Simulation summary

According to r²SCAN with HSE06 band edges, a Gd5Si3/Si(100) Schottky junction, with interfacial Te (remark: this method failed its lab check; 4f levels left out) has an electron barrier of 0.17 eV and a hole barrier of 0.95 eV.
At the r²SCAN with HSE06 band edges level, a Zr5Si3/Si(100) Schottky junction, with interfacial Al (remark: this method failed its lab check) shows an electron barrier of 0.31 eV and a hole barrier of 0.81 eV.
According to r²SCAN with HSE06 band edges, Mo3S4 on SiGe(110) (remark: this method failed its lab check) has an electron barrier of 0.55 eV and a hole barrier of 0.48 eV.
According to r²SCAN+rVV10 with HSE06 band edges, the tetragonal zirconia-structured HfO2(101)/Pt(001) interface has an electron barrier of 3.14 eV. In experiments on Pt on HfO2, the Schottky barrier for electrons is 3.3 eV (film, from band gap minus valence band offset, XPS).
According to r²SCAN with hybrid band edges, amorphous Sc0.7Tm0.3O1.5 on 4H-SiC (remark: a learned potential made the glass; this method failed a lab check: barrier for electrons; 4f levels left out) has an electron barrier of 0.381 eV.
At the r²SCAN+rVV10 with HSE06 band edges level, a Nb2CS2 contact to monolayer PdSe2 (remark: this method failed a lab check: a barrier's change between two contacts, against spectra) shows an electron barrier of 1.734 eV and a hole barrier of 0.511 eV.
At the r²SCAN with HSE06 band edges level, a PdZn/AlN(10-10) Schottky junction (remark: this method failed its lab check) shows an electron barrier of 3.13 eV and a hole barrier of 2.48 eV.
According to r²SCAN with HSE06 band edges, a Ba/6H-SiC(000-1) Schottky junction (remark: this method failed its lab check) has an electron barrier of 2.26 eV and a hole barrier of 0.65 eV.
According to r²SCAN with HSE06 band edges, a Hf4CuSi4/AlSb(110) Schottky junction (remark: this method failed its lab check) has an electron barrier of 0.79 eV and a hole barrier of 0.78 eV.
At the r²SCAN with HSE06 band edges level, a HfPd3/AlP(001) Schottky junction (remark: this method failed its lab check) shows an electron barrier of 0.81 eV and a hole barrier of 1.45 eV.
At the r²SCAN+rVV10 with HSE06 band edges level, P-3m1 Ti2O(10-10) on Cm AlGa3N4(010) [wurtzite (11-20)] (remark: this method failed a lab check: a barrier's change between two metals on one substrate) shows an electron barrier of 1.08 eV and a hole barrier of 2.65 eV.
At the r²SCAN with HSE06 band edges level, a CaGe/ZnO(0001) Schottky junction (remark: this method failed its lab check) shows an electron barrier of -0.77 eV and a hole barrier of 3.27 eV.